Relaxed structures from a DFT study of Ar at the Σ13 (510)[001] symmetric tilt grain boundary in bcc Mo

They can include metastable forms and reference structures, such as a clean host or a free molecule. Learned potentials proposed many of the starting structures, and made any amorphous part.

A periodic cell (1 Ar and 125 Mo atoms), relaxed in r2SCAN with the first 18 atoms held:
126
Lattice="4.7262 8.0329 0 -4.7262 8.0329 0 0 0 26.3832" pbc="T T T"
Mo -3.151 6.823 0
Mo 0 6.823 0
Mo 3.151 6.823 0
Mo -3.151 9.971 0
Mo 0 9.97 0
Mo 3.151 9.97 0
Mo 0 3.778 1.269
Mo -1.575 11.81 1.269
Mo 1.575 11.81 1.269
Mo 0 0.577 1.606
Mo -1.575 8.61 1.606
Mo 1.575 8.61 1.606
Mo 0 0.577 24.777
Mo -1.575 8.61 24.777
Mo 1.575 8.61 24.777
Mo 0 3.778 25.114
Mo -1.575 11.81 25.114
Mo 1.575 11.81 25.114
Mo -1.575 5.629 2.192
Mo 1.575 5.63 2.182
Mo -0.001 13.663 2.191
Mo -3.15 10.493 2.974
Mo 0.001 10.492 2.969
Mo 3.15 10.492 2.969
Mo -3.15 7.408 3.442
Mo 0.001 7.409 3.448
Mo 3.151 7.409 3.448
Mo 0 4.349 4.166
Mo -1.575 12.383 4.166
Mo 1.575 12.383 4.159
Mo 0.002 1.22 4.723
Mo -1.577 9.253 4.722
Mo 1.576 9.257 4.733
Mo -1.575 6.184 5.33
Mo 1.575 6.185 5.309
Mo 0 14.216 5.329
Mo -1.577 3.085 5.972
Mo 1.575 3.097 5.984
Mo 0.001 11.119 5.972
Mo -3.151 8.041 6.574
Mo 0.002 8.029 6.591
Mo 3.149 8.028 6.59
Mo 0.004 4.957 7.194
Mo -1.579 12.989 7.195
Mo 1.576 12.988 7.189
Mo -0.001 1.843 7.798
Mo -1.576 9.875 7.798
Mo 1.574 9.888 7.84
Mo 1.575 6.796 8.438
Mo -1.573 6.808 8.453
Mo -0.004 14.841 8.453
Mo -1.577 3.69 8.994
Mo 1.575 3.721 9.019
Mo 0 11.723 8.992
Mo -3.151 8.662 9.694
Mo 0.005 8.663 9.72
Mo 3.145 8.663 9.72
Mo -3.153 5.587 10.202
Mo 0.006 5.584 10.236
Mo 3.14 5.585 10.235
Mo -0.087 2.437 10.786
Mo -1.493 10.471 10.785
Mo 1.573 10.418 10.976
Mo 1.576 7.441 11.571
Mo -1.59 7.495 11.598
Mo 0.015 15.529 11.598
Mo -1.632 4.265 11.899
Mo 0.05 12.302 11.895
Ar 1.575 3.346 12.367
Mo -3.149 6.06 13.194
Mo -0.011 6.12 13.174
Mo 3.166 6.122 13.175
Mo 0.015 9.287 13.214
Mo 3.136 9.287 13.218
Mo -3.151 9.087 13.539
Mo -1.534 4.254 14.446
Mo -0.033 12.287 14.444
Mo 1.578 4.39 14.541
Mo -1.572 7.429 14.826
Mo 1.579 7.487 14.779
Mo 0.003 15.46 14.826
Mo 0.003 2.393 15.443
Mo -1.571 10.427 15.44
Mo 1.579 10.462 15.395
Mo -3.148 5.565 16.178
Mo 0.012 5.575 16.186
Mo 3.144 5.574 16.186
Mo -3.148 8.654 16.709
Mo 0.008 8.654 16.657
Mo 3.147 8.653 16.657
Mo -1.571 3.684 17.37
Mo 1.578 3.696 17.395
Mo 0.001 11.717 17.37
Mo -1.574 6.81 17.954
Mo 1.577 6.819 17.952
Mo 0.003 14.842 17.954
Mo 0.002 1.85 18.548
Mo -1.573 9.883 18.548
Mo 1.577 9.885 18.539
Mo 0 4.95 19.197
Mo -1.572 12.983 19.196
Mo 1.577 12.978 19.192
Mo -3.149 8.026 19.813
Mo 0.002 8.034 19.802
Mo 3.153 8.034 19.802
Mo -1.574 3.087 20.406
Mo 1.578 3.082 20.409
Mo 0.004 11.12 20.406
Mo -1.574 6.181 21.068
Mo 1.578 6.181 21.065
Mo 0.003 14.213 21.068
Mo 0.001 1.222 21.655
Mo -1.572 9.256 21.654
Mo 1.578 9.255 21.652
Mo 0.001 4.348 22.222
Mo -1.573 12.38 22.222
Mo 1.577 12.379 22.218
Mo -3.149 7.409 22.939
Mo 0.001 7.41 22.939
Mo 3.152 7.41 22.938
Mo -3.149 10.494 23.412
Mo 0.002 10.493 23.413
Mo 3.151 10.493 23.413
Mo -1.576 5.63 24.197
Mo 1.576 5.631 24.198
Mo 0.001 13.662 24.196

A periodic cell (1 Ar and 125 Mo atoms), relaxed in r2SCAN with the first 18 atoms held:
126
Lattice="4.7262 8.0329 0 -4.7262 8.0329 0 0 0 26.3832" pbc="T T T"
Mo -3.151 6.823 0
Mo 0 6.823 0
Mo 3.151 6.823 0
Mo -3.151 9.971 0
Mo 0 9.97 0
Mo 3.151 9.97 0
Mo 0 3.778 1.269
Mo -1.575 11.81 1.269
Mo 1.575 11.81 1.269
Mo 0 0.577 1.606
Mo -1.575 8.61 1.606
Mo 1.575 8.61 1.606
Mo 0 0.577 24.777
Mo -1.575 8.61 24.777
Mo 1.575 8.61 24.777
Mo 0 3.778 25.114
Mo -1.575 11.81 25.114
Mo 1.575 11.81 25.114
Mo -1.576 5.629 2.182
Mo 1.576 5.628 2.184
Mo 0 13.661 2.174
Mo -3.152 10.489 2.965
Mo 0 10.488 2.965
Mo 3.15 10.49 2.965
Mo -3.151 7.403 3.432
Mo 0 7.403 3.44
Mo 3.15 7.405 3.433
Mo 0 4.345 4.149
Mo -1.576 12.376 4.158
Mo 1.576 12.376 4.159
Mo -0.001 1.222 4.723
Mo -1.575 9.248 4.713
Mo 1.573 9.247 4.713
Mo -1.574 6.17 5.315
Mo 1.571 6.169 5.315
Mo -0.001 14.205 5.292
Mo -1.575 3.078 5.964
Mo 1.572 3.078 5.962
Mo -0.002 11.108 5.966
Mo -3.154 8.016 6.546
Mo 3.151 8.016 6.546
Mo -0.002 8.027 6.561
Mo -0.003 4.934 7.18
Mo -1.58 12.97 7.186
Mo 1.576 12.97 7.186
Mo -0.004 1.852 7.828
Mo -1.583 9.877 7.801
Mo 1.576 9.877 7.803
Mo -1.582 6.809 8.417
Mo 1.575 6.809 8.417
Mo -0.004 14.831 8.383
Mo -1.571 3.678 9.004
Mo 1.563 3.679 9.001
Mo -0.004 11.712 8.983
Mo -3.132 8.615 9.614
Mo 3.125 8.616 9.615
Mo -0.004 8.633 9.687
Mo -3.163 5.557 10.2
Mo -0.008 5.561 10.198
Mo 3.146 5.558 10.2
Mo -1.548 10.44 10.862
Mo 1.533 10.44 10.865
Mo -1.572 7.465 11.527
Mo 1.568 7.464 11.528
Mo -0.001 15.393 11.453
Mo -1.685 4.266 11.895
Mo 1.648 4.26 11.888
Mo -0.016 12.278 11.923
Ar -0.002 2.003 11.966
Mo 0 6.107 13.172
Mo -3.159 6.157 13.181
Mo 3.159 6.156 13.181
Mo 0.001 9.367 13.21
Mo -2.679 9.399 13.481
Mo 2.677 9.402 13.478
Mo 1.579 4.292 14.448
Mo 0.014 12.323 14.446
Mo -1.551 4.29 14.454
Mo -1.548 7.458 14.843
Mo 1.558 7.458 14.842
Mo 0.005 15.531 14.854
Mo 0.011 2.463 15.502
Mo -1.538 10.475 15.507
Mo 1.557 10.473 15.509
Mo -3.151 5.59 16.178
Mo 0.007 5.587 16.19
Mo 3.166 5.589 16.178
Mo -3.147 8.673 16.698
Mo 0.006 8.656 16.724
Mo 3.16 8.673 16.698
Mo -1.565 3.716 17.398
Mo 1.577 3.716 17.396
Mo 0.006 11.748 17.411
Mo -1.575 6.818 17.971
Mo 1.586 6.817 17.971
Mo 0.005 14.862 17.962
Mo 0.005 1.865 18.572
Mo -1.573 9.898 18.584
Mo 1.583 9.898 18.584
Mo 0.005 4.961 19.211
Mo -1.57 12.997 19.204
Mo 1.58 12.997 19.203
Mo -3.147 8.042 19.819
Mo 0.005 8.038 19.822
Mo 3.155 8.042 19.819
Mo -1.57 3.096 20.421
Mo 1.579 3.096 20.421
Mo 0.004 11.127 20.427
Mo -1.57 6.189 21.081
Mo 1.579 6.189 21.081
Mo 0.004 14.221 21.075
Mo 0.005 1.228 21.666
Mo -1.571 9.261 21.669
Mo 1.58 9.261 21.669
Mo 0.005 4.354 22.231
Mo -1.571 12.388 22.229
Mo 1.579 12.388 22.229
Mo -3.148 7.412 22.947
Mo 0.003 7.412 22.949
Mo 3.154 7.412 22.947
Mo -3.148 10.494 23.419
Mo 0.003 10.495 23.42
Mo 3.154 10.496 23.419
Mo -1.575 5.632 24.208
Mo 1.577 5.632 24.208
Mo 0.001 13.666 24.205

A periodic cell (1 Ar and 125 Mo atoms), relaxed in r2SCAN with the first 18 atoms held:
126
Lattice="4.7262 8.0329 0 -4.7262 8.0329 0 0 0 26.3832" pbc="T T T"
Mo -3.151 6.823 0
Mo 0 6.823 0
Mo 3.151 6.823 0
Mo -3.151 9.971 0
Mo 0 9.97 0
Mo 3.151 9.97 0
Mo 0 3.778 1.269
Mo -1.575 11.81 1.269
Mo 1.575 11.81 1.269
Mo 0 0.577 1.606
Mo -1.575 8.61 1.606
Mo 1.575 8.61 1.606
Mo 0 0.577 24.777
Mo -1.575 8.61 24.777
Mo 1.575 8.61 24.777
Mo 0 3.778 25.114
Mo -1.575 11.81 25.114
Mo 1.575 11.81 25.114
Mo -1.577 5.631 2.17
Mo 1.573 5.631 2.172
Mo -0.002 13.664 2.17
Mo -3.153 10.49 2.957
Mo -0.003 10.492 2.963
Mo 3.148 10.492 2.962
Mo -3.153 7.406 3.43
Mo -0.002 7.408 3.427
Mo 3.147 7.409 3.427
Mo -0.004 4.352 4.147
Mo -1.579 12.385 4.146
Mo 1.571 12.381 4.143
Mo -0.005 1.222 4.706
Mo -1.578 9.255 4.706
Mo 1.57 9.257 4.71
Mo -1.581 6.181 5.294
Mo 1.57 6.185 5.295
Mo -0.006 14.213 5.289
Mo 1.569 3.09 5.945
Mo -1.581 3.092 5.955
Mo -0.005 11.125 5.96
Mo -0.007 8.034 6.548
Mo 3.144 8.036 6.548
Mo -3.157 8.033 6.551
Mo -0.006 4.957 7.17
Mo -1.582 12.99 7.172
Mo 1.568 12.986 7.164
Mo -0.01 1.856 7.773
Mo -1.587 9.886 7.779
Mo 1.566 9.884 7.796
Mo -1.587 6.806 8.389
Mo 1.567 6.818 8.401
Mo -0.003 14.838 8.371
Mo -1.577 3.701 8.982
Mo 1.563 3.693 8.954
Mo -0.017 11.73 8.996
Mo -3.149 8.644 9.656
Mo -0.022 8.66 9.668
Mo 3.144 8.656 9.663
Mo -3.163 5.568 10.186
Mo -0.011 5.609 10.196
Mo 3.145 5.597 10.2
Mo -0.002 2.458 10.778
Mo -1.58 10.472 10.815
Mo 1.557 10.452 10.87
Mo -0.012 15.427 11.43
Mo -1.592 7.446 11.505
Mo 1.548 7.475 11.529
Mo -1.603 4.251 11.924
Mo 1.564 4.382 11.863
Mo -0.043 12.255 11.945
Mo -3.163 6.118 13.193
Mo -0.042 6.143 13.193
Mo 3.171 6.202 13.193
Mo 0.072 9.331 13.188
Mo 2.556 9.473 13.191
Ar -3.704 9.7 13.192
Mo 0.009 12.256 14.444
Mo -1.559 4.247 14.464
Mo 1.619 4.379 14.514
Mo -1.577 7.447 14.877
Mo 1.562 7.475 14.853
Mo 0.001 15.424 14.956
Mo 1.592 10.448 15.514
Mo 0.034 2.456 15.606
Mo -1.544 10.472 15.568
Mo -3.135 5.567 16.199
Mo 0.016 5.606 16.187
Mo 3.17 5.593 16.184
Mo -3.128 8.642 16.728
Mo -0.001 8.658 16.717
Mo 3.166 8.654 16.721
Mo -1.555 3.701 17.405
Mo 1.584 3.692 17.428
Mo 0.004 11.729 17.39
Mo -1.569 6.806 17.994
Mo 1.584 6.817 17.983
Mo 0.015 14.839 18.014
Mo 0.008 1.857 18.61
Mo -1.57 9.885 18.605
Mo 1.584 9.884 18.588
Mo 0.01 4.956 19.213
Mo -1.567 12.989 19.211
Mo 1.584 12.984 19.22
Mo -3.143 8.032 19.834
Mo 0.007 8.033 19.837
Mo 3.157 8.035 19.836
Mo -1.566 3.092 20.429
Mo 1.583 3.09 20.439
Mo 0.009 11.124 20.425
Mo -1.569 6.18 21.09
Mo 1.582 6.184 21.089
Mo 0.006 14.212 21.095
Mo 0.005 1.221 21.678
Mo -1.568 9.254 21.677
Mo 1.58 9.256 21.673
Mo 0.005 4.351 22.236
Mo -1.57 12.385 22.237
Mo 1.581 12.381 22.24
Mo -3.147 7.407 22.954
Mo 0.004 7.409 22.957
Mo 3.153 7.409 22.956
Mo -3.147 10.491 23.426
Mo 0.003 10.493 23.42
Mo 3.154 10.493 23.422
Mo -1.574 5.631 24.215
Mo 1.577 5.631 24.212
Mo 0.001 13.664 24.215

A periodic cell (1 Ar and 126 Mo atoms), relaxed in r2SCAN with the first 18 atoms held:
127
Lattice="4.7262 8.0329 0 -4.7262 8.0329 0 0 0 26.3832" pbc="T T T"
Mo -3.151 6.823 0
Mo 0 6.823 0
Mo 3.151 6.823 0
Mo -3.151 9.971 0
Mo 0 9.97 0
Mo 3.151 9.97 0
Mo 0 3.778 1.269
Mo -1.575 11.81 1.269
Mo 1.575 11.81 1.269
Mo 0 0.577 1.606
Mo -1.575 8.61 1.606
Mo 1.575 8.61 1.606
Mo 0 0.577 24.777
Mo -1.575 8.61 24.777
Mo 1.575 8.61 24.777
Mo 0 3.778 25.114
Mo -1.575 11.81 25.114
Mo 1.575 11.81 25.114
Mo -1.576 5.633 2.159
Mo 1.574 5.631 2.16
Mo -0.001 13.664 2.161
Mo -3.15 10.491 2.95
Mo -0.001 10.49 2.956
Mo 3.149 10.491 2.95
Mo -3.15 7.405 3.415
Mo -0.001 7.407 3.418
Mo 3.148 7.406 3.415
Mo -0.001 4.353 4.133
Mo -1.576 12.382 4.132
Mo 1.572 12.382 4.131
Mo -0.002 1.216 4.682
Mo -1.575 9.255 4.696
Mo 1.571 9.254 4.697
Mo -1.578 6.183 5.278
Mo 1.574 6.183 5.279
Mo -0.002 14.21 5.27
Mo -1.582 3.092 5.928
Mo 1.574 3.091 5.927
Mo -0.003 11.121 5.944
Mo -3.152 8.032 6.524
Mo -0.003 8.034 6.537
Mo 3.146 8.032 6.525
Mo -0.004 4.968 7.144
Mo -1.575 12.989 7.149
Mo 1.566 12.989 7.148
Mo -0.006 1.853 7.705
Mo -1.576 9.884 7.775
Mo 1.565 9.884 7.776
Mo -0.005 14.829 8.338
Mo -1.577 6.807 8.386
Mo 1.566 6.807 8.387
Mo -1.592 3.712 8.924
Mo 1.58 3.712 8.923
Mo -0.006 11.719 8.976
Mo -3.135 8.628 9.59
Mo 3.124 8.629 9.591
Mo -0.006 8.659 9.671
Mo -3.163 5.557 10.182
Mo -0.008 5.617 10.187
Mo 3.147 5.558 10.183
Mo -0.008 2.564 10.556
Mo -1.598 10.433 10.872
Mo 1.579 10.434 10.874
Mo -0.005 15.35 11.358
Mo -1.582 7.468 11.526
Mo 1.573 7.467 11.527
Mo -1.642 4.294 11.909
Mo 1.613 4.294 11.904
Mo -0.015 12.232 11.935
Ar 0.004 1.471 12.623
Mo -0.001 6.118 13.191
Mo -3.158 6.157 13.196
Mo 3.156 6.156 13.197
Mo 0.003 9.394 13.242
Mo -2.543 9.431 13.607
Mo 2.548 9.425 13.603
Mo -1.552 4.294 14.493
Mo 1.578 4.298 14.493
Mo 0.013 12.331 14.46
Mo -1.533 7.453 14.895
Mo 1.541 7.454 14.895
Mo 0.002 15.466 14.949
Mo 0.01 2.457 15.579
Mo -1.514 10.492 15.596
Mo 1.531 10.49 15.596
Mo -3.151 5.58 16.212
Mo 0.006 5.581 16.222
Mo 3.164 5.579 16.212
Mo -3.144 8.666 16.749
Mo 3.155 8.666 16.749
Mo 0.006 8.646 16.787
Mo -1.561 3.72 17.444
Mo 1.572 3.72 17.443
Mo 0.006 11.758 17.46
Mo -1.576 6.814 18.011
Mo 1.586 6.814 18.012
Mo 0.005 14.862 18.013
Mo 0.004 1.865 18.613
Mo -1.577 9.894 18.631
Mo 1.585 9.894 18.631
Mo 0.004 4.962 19.242
Mo -1.57 12.997 19.238
Mo 1.58 12.997 19.237
Mo -3.148 8.039 19.852
Mo 0.004 8.036 19.857
Mo 3.155 8.039 19.852
Mo -1.57 3.095 20.452
Mo 1.578 3.095 20.452
Mo 0.004 11.126 20.459
Mo -1.57 6.188 21.11
Mo 1.579 6.187 21.111
Mo 0.004 14.218 21.107
Mo 0.004 1.225 21.688
Mo -1.571 9.259 21.693
Mo 1.579 9.259 21.694
Mo 0.005 4.354 22.251
Mo -1.572 12.389 22.25
Mo 1.579 12.388 22.25
Mo -3.148 7.41 22.965
Mo 0.003 7.41 22.969
Mo 3.154 7.41 22.965
Mo -3.148 10.493 23.432
Mo 0.003 10.492 23.432
Mo 3.154 10.493 23.432
Mo -1.575 5.632 24.226
Mo 1.577 5.632 24.226
Mo 0.001 13.666 24.225

A periodic cell (1 Ar and 126 Mo atoms), relaxed in r2SCAN with the first 18 atoms held:
127
Lattice="4.7262 8.0329 0 -4.7262 8.0329 0 0 0 26.3832" pbc="T T T"
Mo -3.151 6.823 0
Mo 0 6.823 0
Mo 3.151 6.823 0
Mo -3.151 9.971 0
Mo 0 9.97 0
Mo 3.151 9.97 0
Mo 0 3.778 1.269
Mo -1.575 11.81 1.269
Mo 1.575 11.81 1.269
Mo 0 0.577 1.606
Mo -1.575 8.61 1.606
Mo 1.575 8.61 1.606
Mo 0 0.577 24.777
Mo -1.575 8.61 24.777
Mo 1.575 8.61 24.777
Mo 0 3.778 25.114
Mo -1.575 11.81 25.114
Mo 1.575 11.81 25.114
Mo -1.58 5.633 2.158
Mo 1.571 5.633 2.157
Mo -0.006 13.665 2.155
Mo -3.157 10.492 2.948
Mo -0.007 10.492 2.95
Mo 3.144 10.494 2.951
Mo -3.159 7.409 3.418
Mo -0.008 7.41 3.412
Mo 3.142 7.41 3.413
Mo -0.013 4.356 4.131
Mo -1.589 12.391 4.133
Mo 1.562 12.388 4.127
Mo -0.014 1.226 4.69
Mo -1.588 9.26 4.686
Mo 1.56 9.261 4.69
Mo -1.592 6.19 5.277
Mo 1.557 6.191 5.271
Mo -0.016 14.219 5.269
Mo -1.595 3.1 5.935
Mo 1.553 3.097 5.923
Mo -0.02 11.13 5.924
Mo -3.174 8.041 6.531
Mo -0.021 8.04 6.521
Mo 3.129 8.037 6.521
Mo -0.025 4.969 7.142
Mo -1.601 12.995 7.146
Mo 1.55 12.998 7.137
Mo -0.028 1.861 7.749
Mo -1.61 9.886 7.737
Mo 1.553 9.896 7.757
Mo -0.026 14.854 8.347
Mo -1.61 6.816 8.38
Mo 1.548 6.823 8.368
Mo 1.531 3.72 8.919
Mo -0.02 11.758 8.927
Mo -1.591 3.716 8.952
Mo -3.193 8.655 9.639
Mo -0.03 8.655 9.6
Mo 3.123 8.659 9.613
Mo -3.195 5.581 10.169
Mo -0.055 5.628 10.17
Mo 3.12 5.587 10.168
Mo -1.598 10.482 10.725
Mo -0.057 2.482 10.757
Mo 1.512 10.482 10.808
Mo -0.04 15.387 11.389
Mo 1.54 7.467 11.481
Mo -1.608 7.539 11.56
Mo -1.61 4.325 11.893
Mo 1.495 4.362 11.851
Mo -0.088 12.243 11.931
Mo 2.731 9.429 12.736
Mo -3.157 6.093 13.185
Mo 3.148 6.144 13.2
Mo -0.02 6.179 13.198
Mo -2.006 10.225 13.174
Mo 0.296 9.375 13.287
Ar 0.415 1.339 13.476
Mo -1.552 4.261 14.462
Mo 1.604 4.383 14.545
Mo 0.007 12.225 14.456
Mo -1.561 7.493 14.863
Mo 1.627 7.464 14.883
Mo 0.035 15.324 15.027
Mo 1.644 10.438 15.509
Mo 0.051 2.498 15.713
Mo -1.525 10.465 15.65
Mo -3.113 5.551 16.205
Mo 0.013 5.624 16.202
Mo 3.188 5.569 16.228
Mo 0.052 8.648 16.749
Mo -3.102 8.63 16.788
Mo 3.19 8.629 16.77
Mo -1.537 3.69 17.429
Mo 0.045 11.73 17.439
Mo 1.593 3.706 17.472
Mo -1.548 6.801 18.005
Mo 1.6 6.81 18.014
Mo 0.033 14.828 18.055
Mo -1.548 9.874 18.642
Mo 1.604 9.88 18.61
Mo 0.026 1.849 18.659
Mo 0.019 4.958 19.236
Mo -1.551 12.986 19.247
Mo 1.599 12.982 19.239
Mo -3.128 8.026 19.86
Mo 0.024 8.029 19.859
Mo 3.173 8.03 19.858
Mo -1.556 3.089 20.452
Mo 1.595 3.086 20.461
Mo 0.022 11.12 20.451
Mo -1.558 6.179 21.109
Mo 1.592 6.181 21.111
Mo 0.018 14.208 21.119
Mo 0.014 1.214 21.699
Mo -1.557 9.251 21.695
Mo 1.59 9.253 21.688
Mo 0.015 4.349 22.25
Mo -1.56 12.382 22.256
Mo 1.591 12.379 22.255
Mo -3.141 7.404 22.969
Mo 0.01 7.404 22.97
Mo 3.159 7.405 22.97
Mo -3.141 10.489 23.434
Mo 0.01 10.488 23.43
Mo 3.16 10.489 23.433
Mo -1.569 5.631 24.227
Mo 1.58 5.633 24.228
Mo 0.005 13.664 24.229

A periodic cell (1 Ar and 126 Mo atoms), relaxed in r2SCAN with the first 18 atoms held:
127
Lattice="4.7262 8.0329 0 -4.7262 8.0329 0 0 0 26.3832" pbc="T T T"
Mo -3.151 6.823 0
Mo 0 6.823 0
Mo 3.151 6.823 0
Mo -3.151 9.971 0
Mo 0 9.97 0
Mo 3.151 9.97 0
Mo 0 3.778 1.269
Mo -1.575 11.81 1.269
Mo 1.575 11.81 1.269
Mo 0 0.577 1.606
Mo -1.575 8.61 1.606
Mo 1.575 8.61 1.606
Mo 0 0.577 24.777
Mo -1.575 8.61 24.777
Mo 1.575 8.61 24.777
Mo 0 3.778 25.114
Mo -1.575 11.81 25.114
Mo 1.575 11.81 25.114
Mo -1.587 5.632 2.164
Mo 1.564 5.631 2.166
Mo -0.011 13.664 2.168
Mo -3.167 10.49 2.956
Mo -0.016 10.491 2.958
Mo 3.135 10.491 2.957
Mo -3.168 7.407 3.426
Mo -0.018 7.407 3.422
Mo 3.132 7.407 3.423
Mo -0.029 4.35 4.139
Mo -1.604 12.384 4.14
Mo 1.545 12.383 4.138
Mo -0.03 1.219 4.7
Mo -1.605 9.257 4.702
Mo 1.543 9.256 4.701
Mo -1.613 6.183 5.287
Mo 1.539 6.183 5.286
Mo -0.037 14.212 5.284
Mo -1.619 3.091 5.945
Mo 1.533 3.09 5.941
Mo -0.044 11.122 5.947
Mo -3.197 8.035 6.546
Mo -0.047 8.033 6.54
Mo 3.104 8.032 6.539
Mo -0.052 4.958 7.151
Mo -1.626 12.988 7.163
Mo 1.518 12.991 7.157
Mo -0.06 1.858 7.759
Mo -1.639 9.886 7.782
Mo 1.516 9.884 7.779
Mo -1.638 6.807 8.387
Mo 1.519 6.806 8.386
Mo -0.058 14.849 8.369
Mo -1.639 3.703 8.956
Mo 1.505 3.697 8.952
Mo -0.071 11.733 8.971
Mo 3.076 8.649 9.64
Mo -0.078 8.655 9.641
Mo -3.217 8.648 9.654
Mo -3.236 5.571 10.19
Mo -0.087 5.59 10.169
Mo 3.083 5.574 10.19
Mo -0.114 2.473 10.718
Mo 1.459 10.459 10.847
Mo -1.665 10.444 10.876
Mo 1.474 7.436 11.495
Mo -1.606 7.465 11.524
Mo -0.063 15.461 11.451
Mo -1.75 4.343 11.899
Mo 1.533 4.329 11.867
Mo -0.132 12.275 11.944
Mo 2.517 9.245 12.948
Ar 0.002 2.134 13.194
Mo -0.001 6.077 13.192
Mo -3.182 6.182 13.181
Mo 3.182 6.179 13.203
Mo -0.001 9.386 13.195
Mo -2.512 9.248 13.437
Mo 0.132 12.281 14.443
Mo -1.535 4.33 14.517
Mo 1.75 4.346 14.488
Mo -1.474 7.437 14.89
Mo 1.608 7.466 14.858
Mo 0.063 15.464 14.932
Mo 1.664 10.445 15.506
Mo -1.459 10.461 15.537
Mo 0.113 2.474 15.666
Mo -3.083 5.576 16.195
Mo 0.086 5.592 16.215
Mo 3.235 5.573 16.194
Mo 3.218 8.649 16.729
Mo -3.075 8.65 16.744
Mo 0.079 8.657 16.742
Mo -1.504 3.699 17.431
Mo 1.639 3.705 17.43
Mo 0.071 11.736 17.415
Mo -1.518 6.808 17.999
Mo 1.639 6.811 17.997
Mo 0.058 14.852 18.015
Mo 0.059 1.86 18.624
Mo -1.517 9.886 18.605
Mo 1.638 9.888 18.601
Mo 0.051 4.959 19.233
Mo -1.518 12.993 19.226
Mo 1.626 12.988 19.22
Mo -3.102 8.033 19.844
Mo 0.049 8.034 19.844
Mo 3.198 8.037 19.838
Mo -1.531 3.092 20.443
Mo 1.621 3.092 20.439
Mo 0.045 11.123 20.438
Mo -1.536 6.185 21.099
Mo 1.615 6.183 21.097
Mo 0.04 14.213 21.1
Mo 0.032 1.218 21.683
Mo -1.542 9.257 21.682
Mo 1.606 9.257 21.681
Mo 0.032 4.351 22.244
Mo -1.544 12.385 22.246
Mo 1.606 12.385 22.244
Mo -3.132 7.408 22.96
Mo 0.019 7.409 22.961
Mo 3.169 7.409 22.957
Mo -3.133 10.492 23.426
Mo 0.019 10.492 23.425
Mo 3.169 10.491 23.427
Mo -1.565 5.632 24.22
Mo 1.586 5.632 24.219
Mo 0.01 13.664 24.216

A periodic cell (1 Ar and 125 Mo atoms), relaxed in r2SCAN with the first 18 atoms held:
126
Lattice="4.7262 8.0329 0 -4.7262 8.0329 0 0 0 26.3832" pbc="T T T"
Mo -3.151 6.823 0
Mo 0 6.823 0
Mo 3.151 6.823 0
Mo -3.151 9.971 0
Mo 0 9.97 0
Mo 3.151 9.97 0
Mo 0 3.778 1.269
Mo -1.575 11.81 1.269
Mo 1.575 11.81 1.269
Mo 0 0.577 1.606
Mo -1.575 8.61 1.606
Mo 1.575 8.61 1.606
Mo 0 0.577 24.777
Mo -1.575 8.61 24.777
Mo 1.575 8.61 24.777
Mo 0 3.778 25.114
Mo -1.575 11.81 25.114
Mo 1.575 11.81 25.114
Mo -1.576 5.631 2.192
Mo 1.575 5.631 2.192
Mo 0 13.663 2.192
Mo -3.153 10.493 2.976
Mo -0.002 10.492 2.974
Mo 3.151 10.494 2.975
Mo -0.001 7.409 3.447
Mo -3.152 7.41 3.452
Mo 3.15 7.41 3.452
Mo -0.001 4.348 4.171
Mo -1.577 12.38 4.165
Mo 1.574 12.38 4.165
Mo -0.001 1.222 4.734
Mo -1.576 9.257 4.738
Mo 1.574 9.257 4.737
Mo -1.578 6.181 5.326
Mo 1.573 6.181 5.327
Mo -0.002 14.216 5.326
Mo -1.577 3.084 5.991
Mo 1.571 3.083 5.991
Mo -0.003 11.119 5.981
Mo -3.154 8.034 6.595
Mo -0.004 8.032 6.581
Mo 3.148 8.034 6.594
Mo -0.003 4.955 7.209
Mo -1.58 12.979 7.191
Mo 1.573 12.979 7.19
Mo 1.57 9.881 7.849
Mo -0.005 1.856 7.851
Mo -1.58 9.881 7.851
Mo -1.578 6.806 8.435
Mo 1.568 6.806 8.436
Mo -0.005 14.84 8.448
Mo -1.58 3.684 9.021
Mo 1.57 3.684 9.023
Mo -0.006 11.722 9.01
Mo -0.005 8.637 9.714
Mo -3.16 8.66 9.737
Mo 3.152 8.661 9.737
Mo -0.009 5.534 10.218
Mo -3.158 5.578 10.2
Mo 3.143 5.579 10.201
Mo -0.008 2.407 11.022
Mo -1.591 10.458 10.964
Mo 1.572 10.457 10.96
Mo -1.635 7.461 11.53
Mo 1.631 7.464 11.53
Mo -0.003 15.493 11.579
Mo -1.623 4.253 11.933
Mo 1.593 4.26 11.933
Mo -0.012 12.268 11.908
Mo -3.211 6.068 13.191
Mo 3.21 6.069 13.193
Ar -0.002 6.534 13.191
Mo -3.125 9.238 13.192
Mo 3.122 9.243 13.192
Mo -0.003 9.677 13.192
Mo -1.596 4.262 14.453
Mo 1.623 4.256 14.452
Mo 0.012 12.269 14.477
Mo 0.007 15.494 14.803
Mo -1.626 7.462 14.855
Mo 1.638 7.464 14.853
Mo 0.009 2.408 15.36
Mo -1.572 10.457 15.422
Mo 1.592 10.459 15.419
Mo 0.009 5.535 16.166
Mo -3.144 5.578 16.184
Mo 3.158 5.578 16.184
Mo -3.151 8.66 16.646
Mo 3.161 8.66 16.646
Mo 0.005 8.637 16.669
Mo -1.569 3.684 17.361
Mo 1.581 3.684 17.362
Mo 0.007 11.722 17.374
Mo -1.568 6.808 17.95
Mo 1.578 6.807 17.949
Mo 0.005 14.841 17.937
Mo 0.004 1.857 18.532
Mo -1.57 9.882 18.533
Mo 1.58 9.882 18.533
Mo 0.004 4.955 19.174
Mo -1.572 12.979 19.193
Mo 1.581 12.98 19.193
Mo -3.146 8.034 19.789
Mo 0.004 8.032 19.803
Mo 3.156 8.035 19.789
Mo -1.57 3.083 20.393
Mo 1.579 3.082 20.393
Mo 0.005 11.119 20.403
Mo -1.572 6.181 21.057
Mo 1.579 6.18 21.057
Mo 0.004 14.216 21.058
Mo 0.004 1.221 21.648
Mo -1.572 9.256 21.646
Mo 1.58 9.256 21.646
Mo 0.003 4.348 22.212
Mo -1.571 12.38 22.219
Mo 1.578 12.38 22.218
Mo -3.148 7.41 22.932
Mo 0.003 7.409 22.937
Mo 3.153 7.41 22.932
Mo -3.15 10.493 23.408
Mo 0.002 10.493 23.41
Mo 3.154 10.493 23.408
Mo -1.574 5.63 24.191
Mo 1.577 5.631 24.191
Mo 0.002 13.664 24.193
